First-principles data

Y3Sn2Ge2 in Cmcm; r2SCAN; mean bond length at the Sn site for 8-fold coordination 3.065 angstrom